DFT results

r2SCAN+rVV10 predicts that the ligand transfer F* + SnCl4 → Cl* + SnFCl3, which hands Cl to the added Zr atom (originally bonded to 6 F) on β-ZrF4(100) decorated with a single ZrF4 unit (1.54 nm² cell) (remark: the saddle may be that of another motion) has an interatomic Cl-Zr distance in the activated complex (bond made by the reaction) of 2.36 Å, an interatomic Sn-F distance in the activated complex (bond made by the reaction) of 2.05 Å, an interatomic Sn-Cl distance in the activated complex (bond cleaved by the reaction) of 4.06 Å, an interatomic F-Zr distance in the activated complex (bond cleaved by the reaction) of 2.16 Å and a lower-bound estimate of the imaginary harmonic frequency at the transition state of 29 1/cm.